DFT results

Ti4GeAsN2 in P-6m2 was studied in r²SCAN, where its field gradient Vzz (Ge) equals -19.4 ×10²¹ V/m², its field gradient's asymmetry (Ge) equals 0.00, its quadrupole coupling size (Ge) equals 92.0 MHz, its highest NQR line (Ge) equals 15.3 MHz, its field gradient Vzz (As) equals -8.92 ×10²¹ V/m² and its field gradient's asymmetry (As) equals 0.00.
Within r²SCAN, Ag3PO4 in C2/c is found to have a field gradient Vzz (P) of -0.32 ×10²¹ V/m² and a field gradient's asymmetry (P) of 0.67.